Calculated properties

solid W(C4H6)(CO)4 (C4H6 has SMILES C=CC=C), molecular crystal, space group P-1, 2 formula units per primitive cell, hypothetical packing copied from the Cr analogue / rev-vdW-DF2 / mean W-C bond length: 2.199 Å / shortest intermolecular O-H contact: 2.42 Å / shortest intermolecular O-C contact: 3.06 Å / shortest intermolecular C-H contact: 2.83 Å / shortest intermolecular W-O contact: 3.90 Å
Lu + Au system (two neutral atoms in free space), lowest electronic state found, relative to the separate atoms / scalar-relativistic CCSD(T) (remark: not checked against measurements) / interaction energy (1.4 Å apart): 45.21 eV / interaction energy (1.5 Å apart): 28.38 eV / interaction energy (1.6 Å apart): 17.25 eV / interaction energy (1.8 Å apart): 5.099 eV / interaction energy (2 Å apart): -0.276 eV / interaction energy (2.2 Å apart): -2.635 eV
amorphous In-Zn mixed oxide with a molar In-to-Zn ratio of 1:1, O atom (bonded to 3 In; 2.07 Å from the defect) at interstitial H (charge +1; as a hydroxyl; nearest metals Zn at 2.3 Å, Zn at 2.5 Å, In at 2.7 Å, Zn at 2.7 Å and In at 2.9 Å) / HSE06 on r²SCAN geometries (remark: such values missed their lab check; a learned potential made the glass; includes a lasting rearrangement of the glass) / quadrupole coupling C_Q of ¹⁷O: 5.43 MHz
Be-substituted polar orthorhombic HfO2 with Be on 9.38% of cation sites and 4.69% of the O sites vacant to compensate it, stress-free, one quasi-random Hf29Be3O61 cell / HSE06 (remark: the polar phase is strongly distorted; a more distorted form of the stress-free polar phase is lower) / mean static permittivity (at fixed strain): 22.1 / static permittivity along the long axis a (at fixed strain): 18.8 / static permittivity along b (at fixed strain): 22.0 / static permittivity along the polar axis c (at fixed strain): 25.5
anatase TiO2, P interstitial defect (P_i) / r²SCAN with HSE06 band edges + a hydrogenic model with r²SCAN's band mass (remark: a lower state may be missing; an unsure finite-size correction; the host's gap is unsure) / transition level above valence band (+5/+4): 3.52 eV / transition level below conduction band (+5/+4): 0.11 eV
O vacancy with added H near the interface of orthorhombic Hf0.5Zr0.5O2(100) on amorphous SiO2, 0.3 Å into the orthorhombic Hf0.5Zr0.5O2 from interface 1 / HSE06 (remark: one site in one model; this method missed its lab check) / isotropic Zr-91 hyperfine coupling of the atom with the most spin (charge state 0): 94.9 MHz
wurtzite CdS, Fe incorporated on the Cd sublattice (Fe_Cd) / HSE06 (remark: this method missed its lab check on levels) / emission width at 300 K (electron capture at charge +1): 0.35 eV
Si3N4 with an overlayer of SiO2, mean line of the regular Si atoms inside the amorphous Si3N4 in a stack / PBEsol on HSE06 geometries (remark: one small model of the interface; the frozen core made Si's shifts 12% too large in test molecules) / standard deviation over atoms of the initial-state Si 2p shift: 0.30 eV
amorphous In-Ga-Zn oxide (In:Ga:Zn = 2:1:2), Zn atom (neighbours O at 1.93, 1.99 and 2.17 Å; H at 1.60 Å; nearest metal Ga at 2.82 Å; 1.6 Å from the defect) at an O vacancy holding one H (charge -1; as H on metal; the missing O was bonded to 2 In, 1 Ga and 1 Zn; nearest metals Zn at 1.9 Å, In at 2.0 Å, In at 2.5 Å, Ga at 2.6 Å and Zn at 3.2 Å) / HSE06 ΔSCF on r²SCAN geometries (remark: not checked against measurements; a learned potential made the glass; metals trap two of the electrons, and in HSE06 such forms are almost never as stable as charge +1; without the cell's charged background, about 0.2 eV higher per unit of positive charge) / core-level Zn 2p binding-energy shift (relative to its element's mean in the defect-free film): 0.54 eV
amorphous WO3 with an OH density of 4.1 nm⁻², as a model of native W oxide, inhibitor layer of butanethiol (bound by BuSH + OH* → C4H9S* + H2O), 1.46 nm² cell, 0.7 molecules per nm² / r²SCAN+rVV10 (remark: one patch of a glass that a learned potential made; this layer may not form) / highest occupied level of the slab (relative to vacuum): -6.69 eV / lowest unoccupied level of the slab (relative to vacuum): -5.18 eV
freestanding (112)-oriented tetragonal ZrO2 (P42/nmc) thin film with a thickness of 3 cation layers, indexed on a 3.6 × 3.6 × 5.2 Å cell, bare, held to its symmetry / r²SCAN+rVV10 (remark: the same calculation in HSE06 missed its lab check; keeps its phase only while its symmetry is held; the k-mesh can miss a band edge) / ionisation energy (from the bulk band edge, mean of both faces): 6.48 eV
the gas-phase reaction Fe(CO)4(PH3) → Fe(CO)3(PH3) + CO / PBE0-D3(BJ) (remark: this method missed its lab check; a ground state's spin is unsure) / bond dissociation enthalpy at 298 K: 154.9 kJ/mol / reaction entropy at 298 K and 1 bar: 194 J/(mol K)
amorphous Si3N4 with 4.3 NH2 and 4.3 NH per nm², surface Si atom (bonded to 3 N, and to I of the adsorbate; 1.5 Å below the adsorbate-free surface's top heavy atom) beside reacted HfI4 (split into HfI3 (on N) and I (on Si)), coverage 0.86 per nm² / HSE06 ΔSCF on r²SCAN+rVV10 geometries (remark: its lab check passed, but had no case like this; one small patch, and a learned potential made the glass; the surface is metastable, as it has a lower form; other products may be lower) / core-level Si 2p3/2 binding energy (from the vacuum level of the adsorbate-free surface, calibrated to one measured line): 105.88 eV / core-level Si 2p3/2 binding-energy shift (relative to the substrate's own line): 0.61 eV
tungstenite (WS2) in P6_3/mmc, Rh incorporated on the W sublattice (Rh_W) / HSE06 (remark: less sure for a partly filled d or f shell; a charge may not be stable; a lower state may be missing) / transition level above valence band (-1/-2): 1.55 eV / transition level below conduction band (-1/-2): 0.04 eV
amorphous In-Ga-Zn oxide (In:Ga:Zn = 1:3:2), O atom (bonded to 1 In, 2 Ga and 1 Zn; 3.22 Å from the defect) at an O vacancy (charge +2; the missing O was bonded to 2 In and 1 Ga; nearest metals Ga at 2.0 Å, Ga at 2.4 Å, In at 2.4 Å, In at 3.0 Å and Ga at 3.0 Å) / LAK on r²SCAN geometries (remark: such values missed their lab check; a learned potential made the glass; includes a lasting rearrangement of the glass) / quadrupole coupling C_Q of ¹⁷O: -2.06 MHz
gas-phase dissociative ionization e⁻ + nPrNH2 → NH2CH2CH2⁺ (rearranged) + CH3 + 2 e⁻, parent molecule: propylamine / PBE0-D3(BJ)//ωB97X-D3(BJ) / thermochemical threshold energy at 0 K: 8.97 eV